DFT results

According to DFT (PBEsol), Ta2NiAl3 (R-3m, No. 166) has a resistivity times mean free path, ρλ (in the basal plane) of 16.91 10⁻¹⁶ Ω m², a resistivity times mean free path, ρλ (along c) of 14.09 10⁻¹⁶ Ω m², a Poisson's ratio (Hill average) of 0.215, a longitudinal speed of sound in a polycrystal of 6.045 km/s, a transverse speed of sound in a polycrystal of 3.641 km/s and an elastic Debye temperature of 491.8 K. At the r2SCAN meta-GGA level, Y2N (R-3m, No. 166) shows a resistivity times mean free path, ρλ (in the basal plane) of 12.41 10⁻¹⁶ Ω m² and a resistivity times mean free path, ρλ (along c) of 43.02 10⁻¹⁶ Ω m². According to r2SCAN meta-GGA, ZrRuCu2 (P4/mmm, No. 123) has a resistivity times mean free path, ρλ (in the basal plane) of 30.61 10⁻¹⁶ Ω m² and a resistivity times mean free path, ρλ (along c) of 38.45 10⁻¹⁶ Ω m². According to r2SCAN meta-GGA, scandium antimonide (P63/mmc, No. 194) (at 1 GPa) has a resistivity times mean free path, ρλ (in the basal plane) of 48.55 10⁻¹⁶ Ω m² and a resistivity times mean free path, ρλ (along c) of 71.44 10⁻¹⁶ Ω m². According to DFT (PBEsol), Mg2Pd3Sb (P-3m1) has a resistivity times mean free path, ρλ (in the basal plane) of 11.54 10⁻¹⁶ Ω m², a resistivity times mean free path, ρλ (along c) of 12.30 10⁻¹⁶ Ω m², a Poisson's ratio (Hill average) of 0.355, a longitudinal speed of sound in a polycrystal of 4.477 km/s, a transverse speed of sound in a polycrystal of 2.125 km/s and an elastic Debye temperature of 280.5 K. At the DFT (PBEsol) level, TiAl2Si (I4/mmm, No. 139) (on the lattice of ZrAl2Si) shows a resistivity times mean free path, ρλ (in the basal plane) of 15.19 10⁻¹⁶ Ω m² and a resistivity times mean free path, ρλ (along c) of 12.34 10⁻¹⁶ Ω m². According to DFT (PBEsol), InSn (P-6m2, No. 187) has a resistivity times mean free path, ρλ (in the basal plane) of 6.676 10⁻¹⁶ Ω m² and a resistivity times mean free path, ρλ (along c) of 6.760 10⁻¹⁶ Ω m². According to r2SCAN meta-GGA, LaNiCuZn (R3m, No. 160) (on the lattice of YNiCuZn) has a resistivity times mean free path, ρλ (in the basal plane) of 9.760 10⁻¹⁶ Ω m² and a resistivity times mean free path, ρλ (along c) of 20.49 10⁻¹⁶ Ω m². According to r2SCAN meta-GGA, Hf2TiAl (P4/mmm) has a resistivity times mean free path, ρλ (in the basal plane) of 13.22 10⁻¹⁶ Ω m² and a resistivity times mean free path, ρλ (along c) of 13.61 10⁻¹⁶ Ω m². According to DFT (PBEsol), Pd2AuAgSn (P3m1) has a resistivity times mean free path, ρλ (in the basal plane) of 9.883 10⁻¹⁶ Ω m², a resistivity times mean free path, ρλ (along c) of 12.12 10⁻¹⁶ Ω m², a Poisson's ratio (Hill average) of 0.409, a longitudinal speed of sound in a polycrystal of 3.738 km/s, a transverse speed of sound in a polycrystal of 1.466 km/s and an elastic Debye temperature of 187.3 K. At the DFT (PBEsol) level, titanium mononitride (+0.5% biaxial strain in the (001) plane) shows a resistivity times mean free path, ρλ (in the basal plane) of 6.023 10⁻¹⁶ Ω m², a resistivity times mean free path, ρλ (along c) of 5.936 10⁻¹⁶ Ω m², an energy relative to the unstrained cell of 1.068 meV/atom and a mean in-plane stress, positive in tension of 3.575 GPa. At the r2SCAN meta-GGA level, CdVPd2 (P4/mmm, No. 123) (on the lattice of MgVPd2) shows a resistivity times mean free path, ρλ (in the basal plane) of 8.570 10⁻¹⁶ Ω m² and a resistivity times mean free path, ρλ (along c) of 9.628 10⁻¹⁶ Ω m². At the r2SCAN meta-GGA level, CaCdLaAg (P4mm, No. 99) shows a resistivity times mean free path, ρλ (in the basal plane) of 13.44 10⁻¹⁶ Ω m² and a resistivity times mean free path, ρλ (along c) of 32.41 10⁻¹⁶ Ω m². According to r2SCAN meta-GGA, MoNiGa (I4mm) has a resistivity times mean free path, ρλ (in the basal plane) of 8.603 10⁻¹⁶ Ω m² and a resistivity times mean free path, ρλ (along c) of 12.71 10⁻¹⁶ Ω m². According to r2SCAN meta-GGA, HfIrCu2 (P4/mmm) has a resistivity times mean free path, ρλ (in the basal plane) of 7.754 10⁻¹⁶ Ω m² and a resistivity times mean free path, ρλ (along c) of 22.17 10⁻¹⁶ Ω m². At the DFT (PBEsol) level, B2 ruthenium aluminide (Pm-3m, No. 221) (-3.6% uniaxial strain along [001], other dimensions held) shows a resistivity times mean free path, ρλ (in the basal plane) of 5.578 10⁻¹⁶ Ω m², a resistivity times mean free path, ρλ (along c) of 5.049 10⁻¹⁶ Ω m², an energy relative to the unstrained cell of 19.84 meV/atom and a uniaxial stress, positive in tension of -14.12 GPa. According to r2SCAN meta-GGA, Ag3Al (I4/mmm) has a resistivity times mean free path, ρλ (in the basal plane) of 8.309 10⁻¹⁶ Ω m² and a resistivity times mean free path, ρλ (along c) of 8.847 10⁻¹⁶ Ω m². According to r2SCAN meta-GGA, bcc lithium metal (+1.2% uniaxial strain along [001]) has a resistivity times mean free path, ρλ (in the basal plane) of 9.644 10⁻¹⁶ Ω m², a resistivity times mean free path, ρλ (along c) of 9.643 10⁻¹⁶ Ω m², an energy relative to the unstrained cell of -0.067 meV/atom and a uniaxial stress, positive in tension of -0.044 GPa. According to DFT (PBEsol), BaGa3Si (I4mm, No. 107) has a resistivity times mean free path, ρλ (in the basal plane) of 17.53 10⁻¹⁶ Ω m², a resistivity times mean free path, ρλ (along c) of 87.02 10⁻¹⁶ Ω m², a Poisson's ratio (Hill average) of 0.218, a longitudinal speed of sound in a polycrystal of 4.438 km/s, a transverse speed of sound in a polycrystal of 2.666 km/s and an elastic Debye temperature of 316.9 K. According to r2SCAN meta-GGA, TaIr2Ga (P4/mmm, No. 123) has a resistivity times mean free path, ρλ (in the basal plane) of 8.778 10⁻¹⁶ Ω m² and a resistivity times mean free path, ρλ (along c) of 11.42 10⁻¹⁶ Ω m². At the r2SCAN meta-GGA level, GaSbAs2 (R-3m) (on the lattice of GaAlAs2) shows a resistivity times mean free path, ρλ (in the basal plane) of 9.462 10⁻¹⁶ Ω m² and a resistivity times mean free path, ρλ (along c) of 8.555 10⁻¹⁶ Ω m². According to r2SCAN meta-GGA, Zr2MoPd (P4/mmm, No. 123) has a resistivity times mean free path, ρλ (in the basal plane) of 12.42 10⁻¹⁶ Ω m² and a resistivity times mean free path, ρλ (along c) of 16.51 10⁻¹⁶ Ω m². According to DFT (PBEsol), CaZnSi (P4/nmm) has a resistivity times mean free path, ρλ (in the basal plane) of 30.49 10⁻¹⁶ Ω m², a resistivity times mean free path, ρλ (along c) of 73.14 10⁻¹⁶ Ω m², a Poisson's ratio (Hill average) of 0.224, a longitudinal speed of sound in a polycrystal of 5.581 km/s, a transverse speed of sound in a polycrystal of 3.328 km/s and an elastic Debye temperature of 405.2 K. According to MS0, gold (+1.5% uniaxial strain along [111]) has a resistivity times mean free path, ρλ (in the basal plane) of 8.196 10⁻¹⁶ Ω m², a resistivity times mean free path, ρλ (along c) of 8.438 10⁻¹⁶ Ω m² and a uniaxial stress, positive in tension of 1.243 GPa.